Computed values

We ran DFT-r2SCAN on a (001)-oriented surface of FeB-type HfSi (terminated by HfSi over HfSi) and found that its average surface stress (f_xx + f_yy)/2 (positive in tension) is 0.9 N/m. We ran DFT-r2SCAN on a (101)-oriented surface of Au₅Rb₇O₂ (Immm) (terminated by half a layer of Rb over Au) and found that its average surface stress (f_xx + f_yy)/2 (positive in tension) is -0.3 N/m. We ran DFT-r2SCAN on the (10-11) surface of Mg2Ni3Ga (R-3m) (ending in half a plane of Ni over Mg) and found that its average surface stress (f_xx + f_yy)/2 (positive in tension) is 0.9 N/m. When a (010)-oriented surface of Bi₂Ca₃O₇ (Cmc2₁) (terminated by 4 O over O) is calculated with DFT-r2SCAN, the average surface stress (f_xx + f_yy)/2 (positive in tension) is 1.8 N/m. We ran DFT-r2SCAN on a (10-10)-oriented surface of La₅Si₃O₁₃ (P6₃/m) (terminated by half a layer of O over La) and found that its average surface stress (f_xx + f_yy)/2 (positive in tension) is 1.3 N/m. When a (010)-oriented surface of AuTe₂Cl (Cmcm) (terminated by Cl over 2 Te) is calculated with r2SCAN+rVV10, the average surface stress (f_xx + f_yy)/2 (positive in tension) is 0.5 N/m. When the (001) surface of MnSnSb (Fmmm) (ending in half a plane of Sn over Sb) is calculated with DFT-r2SCAN, the average surface stress (f_xx + f_yy)/2 (positive in tension) is 1.1 N/m. When a (10-11)-oriented surface of BiTlTe₂ (R-3m) (terminated by half a layer of Tl over Te) is calculated with r2SCAN+rVV10, the average surface stress (f_xx + f_yy)/2 (positive in tension) is 0.2 N/m. When a (10-11)-oriented surface of Ni₅Ca (P6/mmm) (terminated by half a layer of Ni over Ni and CaNi₂) is calculated with DFT-r2SCAN, the average surface stress (f_xx + f_yy)/2 (positive in tension) is 0.8 N/m. We ran DFT-r2SCAN on the (01-12) surface of La2Zn17 (R-3m) (ending in half a plane of Zn over La) and found that its average surface stress (f_xx + f_yy)/2 (positive in tension) is 1.0 N/m. We ran r2SCAN+rVV10 on a (0001)-oriented surface of ordered Ba₀.₅Sr₀.₅AgP (P-3m1) (terminated by half a layer of Ba over AgP) (remark: The ionisation energy lies outside the usual range, so it may be wrong) and found that its average surface stress (f_xx + f_yy)/2 (positive in tension) is 0.7 N/m. We ran DFT-r2SCAN on a (100)-oriented surface of AuO (C2/c) (terminated by half a layer of Au over O) and found that its average surface stress (f_xx + f_yy)/2 (positive in tension) is 1.4 N/m. When a (110)-oriented surface of AlCuSc₂ (P4/mmm) (terminated by AlCuSc2 over AlCuSc2) is calculated with DFT-r2SCAN, the average surface stress (f_xx + f_yy)/2 (positive in tension) is 1.5 N/m. We ran DFT-r2SCAN on a (110)-oriented surface of BiNiZr (F-43m) (terminated by BiNiZr over BiNiZr) and found that its average surface stress (f_xx + f_yy)/2 (positive in tension) is 2.9 N/m. When a (001)-oriented surface of TaZr₅N₆ (C2/m) (terminated by half a layer of Zr over 3 N) is calculated with DFT-r2SCAN, the average surface stress (f_xx + f_yy)/2 (positive in tension) is 0.0 N/m. When a (010)-oriented surface of TaCsB₂O₆ (Pmn2₁) (terminated by O over Cs and Ta) is calculated with DFT-r2SCAN, the average surface stress (f_xx + f_yy)/2 (positive in tension) is 1.3 N/m. When a (100)-oriented surface of ordered Hg₀.₇₅Cd₀.₂₅Te (P-43m) (terminated by half a layer of Hg over 2 Te) is calculated with r2SCAN+rVV10, the average surface stress (f_xx + f_yy)/2 (positive in tension) is 0.4 N/m. When a (110)-oriented surface of full-Heusler MnFe₂Si (terminated by MnFe2Si over MnFe2Si) is calculated with DFT-r2SCAN, the average surface stress (f_xx + f_yy)/2 (positive in tension) is -0.3 N/m. When the (100) surface of Mg2ZnIn (P4/mmm) (ending in half a plane of Mg over ZnIn) is calculated with DFT-r2SCAN, the average surface stress (f_xx + f_yy)/2 (positive in tension) is 1.0 N/m. When a (10-11)-oriented surface of Cr₆C₂N (P-31m) (terminated by Cr over Cr and C) is calculated with DFT-r2SCAN, the average surface stress (f_xx + f_yy)/2 (positive in tension) is 0.6 N/m. We ran DFT-r2SCAN on the (010) surface of CaPtIn2 (Cmcm) (ending in Ca over 2 In) and found that its average surface stress (f_xx + f_yy)/2 (positive in tension) is 0.4 N/m. We ran r2SCAN+rVV10 on a (001)-oriented surface of chalcostibite CuSbS₂ (terminated by CuS over S) and found that its average surface stress (f_xx + f_yy)/2 (positive in tension) is -0.5 N/m. When a (010)-oriented surface of InAgTeS (Cc) (terminated by InTeS over Ag) is calculated with r2SCAN+rVV10, the average surface stress (f_xx + f_yy)/2 (positive in tension) is 0.5 N/m. When the (100) surface of Eu5Pb3 (I4/mcm) (ending in Eu over Pb) is calculated with DFT-r2SCAN, the average surface stress (f_xx + f_yy)/2 (positive in tension) is -0.5 N/m.